crystal	space group	case	method	result
Mg2Co3Ga	#194	(10-10) slab, 8.4 Å thick layer	HSE06	electronic density of states near the Fermi level (within about 0.2 eV) 0.315 states/eV per atom; spin polarisation of the electronic states near the Fermi level 9.05 %; maximum site-projected spin moment 1.960 μB
Rb3Bi	-	slab cut parallel to the (110) plane, approx. thickness 10 Å, Na instead of the outermost Rb	vdW-DF3-opt1	electronic density of states near the Fermi level (within about 0.2 eV) 0.581 states/eV per atom
TaH2	Fm-3m	-	PBEsol	electronic density of states near the Fermi level (within about 0.2 eV) 0.357 states/eV per atom; Fermi-surface average of vF 5.536 10⁵ m/s
Pd8AuIn2	Immm	(001) surface, 12.0 Å film	r2SCAN	electronic density of states near the Fermi level (within about 0.2 eV) 0.674 states/eV per atom
HfTa2Nb2	#166	-	BEEF-vdW	electronic density of states near the Fermi level (within about 0.2 eV) 1.393 states/eV per atom
YSc2S3	P-3m1	(11-20) surface, 3.7 Å film	HSE06	electronic density of states near the Fermi level (within about 0.2 eV) 0.686 states/eV per atom
NiTeS	#156	-	r2SCAN	electronic density of states near the Fermi level (within about 0.2 eV) 0.412 states/eV per atom; Fermi-surface average of vF 5.135 10⁵ m/s
AuSnAs	#156	-	PBEsol	electronic density of states near the Fermi level (within about 0.2 eV) 0.456 states/eV per atom; Fermi-surface average of vF 9.695 10⁵ m/s